Formula  Space group  System  Functional  Remark  Bulk modulus [GPa]  lab value
NbNi4  R-3m  -  GGA-PBEsol  -  199  -
tetragonal Ru₂CoPt₄Al  P4/mmm  -  GGA-PBEsol  not the ground state  266  -
Al4SbSe3  I4/mmm  -  r²SCAN  -  70  -
hexagonal BaNbB₄  P6/mmm  -  GGA-PBEsol  -  172  -
monoclinic HfZrTaSe₆  Cm  -  rVV10  -  38  -
tetragonal Pd₅SnP  P4/mmm  -  PET-OMAD-S (machine-learned potential)  -  170  -
hexagonal Hf₆NiGa₂  P6̄2m  -  PET-OMat-S (machine-learned potential)  -  115  -
tetragonal CoAuCu₂In₈  I4/mmm  -  HSE  -  73  -
orthorhombic Nb₂WVO₈  Cmmm  -  GGA-PBEsol  not the ground state; doubtful  245  -
SrCa2N2  P-3m1  -  PET-MAD-S 1.6 (machine-learned potential)  -  67  -
rhombohedral CdAlSbTe  R3m  -  GGA-PBEsol  -  47  -
Sc4AsS4  C2/m  -  r²SCAN  -  74  -
Ti2Sb  P63/mmc  -  HSE  -  128  -
tetragonal MgHf₃N₄  I4/mmm  -  MACE-MPA-0 (machine-learned potential)  -  235  -
tetragonal Fe₇Al  I4/mmm  -  GGA-PBEsol  -  166  -
trigonal ZnHg₅S₂Te₄  P3m1  -  GGA-PBEsol  -  47  -
Rb2SiH5F  I4mm  -  GGA-PBEsol  -  19  -
ScIn3S6  R32  R32 order with 50% unlike pairs  PET-MAD-S 1.6 (machine-learned potential)  -  81  -
orthorhombic Ti₄CdAu  Pmmn  -  GGA-PBEsol  -  126  -
cubic B₄As₃P  P4̄3m  -  GFN1-xTB (tight binding)  -  156  -
tetragonal AgCuCdSiSe₄  I4̄  -  GGA-PBEsol  -  64  -
tetragonal LiMgBN₂  I4̄m2  -  HSEsol  -  90  -
orthorhombic Sc₂MnCuPb₄  Amm2  -  SevenNet-l3i5 (machine-learned potential)  -  62  -
cubic Ti₇FeN₂  Fm3̄m  -  r²SCAN  not the ground state  170  -
cubic CoCuAs  F4̄3m  -  r²SCAN  -  151  -
Pb4ZnSeTe4  Cm  -  GGA-PBEsol  -  20  -
rhombohedral CsRb₂Au₃Sb₂  R3̄m  -  WC  -  20  -
tetragonal Co₄IrAl₅  P4/mmm  -  MACE-MPA-0 (machine-learned potential)  -  200  -
antifluorite Li2S  Fm-3m  -  optB88-vdW  -  42  bulk modulus = 52 GPa
rhombohedral Li₃AgF₆  R3  -  SevenNet-0 (machine-learned potential)  -  50  -
hexagonal LaCuAl  P6̄m2  -  optB88-vdW  -  62  -
rhombohedral AgCN  R3m  -  vdW-DF-C09  -  48  -